Calculated properties

HgZn2S3, (11-20) film, about 8 Å thick (on the ordered crystal's own axes)
functional: TASK
valence band maximum below the vacuum level: 6.18 eV

ordered Sr0.5Ca0.5O(110) surface (P4/mmm), 7.4 Å film
functional: r2SCAN
valence band maximum below the vacuum level: 3.78 eV

Cs2TeCl4Br2(101) surface (I4/mmm), 12.2 Å film
functional: TASK
valence band maximum below the vacuum level: 6.13 eV

Na3GaI4 (sodium gallium iodide) (I4/mmm), (100)-oriented surface, 16.0 Å film
functional: BEEF-vdW
valence band maximum below the vacuum level: 5.27 eV